Computed values

amorphous InGaZnO$_{4}$, In atom (bonded to 5 O; to 6 O without the defect; 2.33 Å from the defect) at an O vacancy (charge +2; the missing O was bonded to 1 In, 2 Ga and 1 Zn; nearest metals In at 2.3 Å, Zn at 2.3 Å, Ga at 2.4 Å, Ga at 2.7 Å and Ga at 2.9 Å) by LAK on r2SCAN geometries (remark: such values missed their lab check, which had only other elements; a learned potential made the glass; includes a lasting rearrangement of the glass) -> quadrupole coupling C_Q of ¹¹⁵In 232 MHz